Computed values

| crystal | symmetry | theory | theoretical minimum vertical gap between the valence and conduction bands [eV] |
|---|---|---|---|
| Cu1 O5 Sc3 | P3m1 | r²SCAN | 2.34 |
| O5 Sc2 Sr2 | Pnma | r²SCAN | 4.00 |
| Al1 O4 P1 | Cc | HSE06 | 7.44 |
| Al1 H1 Li1 O1 | Pm | r²SCAN+rVV10 | 2.04 |